We ran GGA-PBEsol on Ga2 Ni1 Zn1 (space group P3̄m1) (at 4 GPa) (remark: without LO-TO splitting) and found that its ω_max(Γ) is 296 cm⁻¹.

We ran GGA-PBEsol on antiperovskite Sc₃InN (-4.5% biaxial strain in the (001) plane) (remark: without LO-TO splitting) and found that its ω_max(Γ) is 616 cm⁻¹.